Ba3Mg2CdO6 (#5)
functional: CAM-B3LYP
K_0: 83 GPa

Mo3WC4 (Cm)
functional: HSE06
K_0: 207 GPa

Cd5Ag (#187)
functional: PBEsol
K_0: 71 GPa

KRb3Ag4Se4 (#107)
functional: PBEsol
K_0: 27 GPa

BaZn2O3 (Immm)
functional: rigid-ion Morse (force field)
remark: doubtful: it relaxed to a cell whose proportions differ from the given one's by over 8%
K_0: 122 GPa

MoNi2 (P6/mmm)
functional: HISS
K_0: 278 GPa

LaCoCu2 (#160)
functional: PET-OMat-S (machine-learned potential)
K_0: 76 GPa

Ta2NbSi2 (#127)
functional: PET-OMat-S (machine-learned potential)
K_0: 195 GPa

CoNi2Cd3 (#123)
functional: HSE06
K_0: 123 GPa

Al3AsSb2 (#119)
functional: PET-OMAD-S+D3(BJ) (machine-learned potential)
K_0: 60 GPa

BaScSb (#129)
functional: PET-OMat-S (machine-learned potential)
K_0: 26 GPa

MoRh5 (#189)
functional: PET-OMAD-S (machine-learned potential)
K_0: 300 GPa